Computed values

Within TASK, N on As's site with added H near the interface of Al2O3 on As-terminated In0.5Ga0.5As(001) (3.8 Å into the In0.5Ga0.5As from interface 1, the upper As-terminated (001) face of In0.5Ga0.5As against Al2O3) (remark: one site in one model; a metastable level in HSE06; the same calculation in HSE06 missed its lab check) is found to have a +1/0 CTL relative to the In0.5Ga0.5As VBM of 0.63 eV.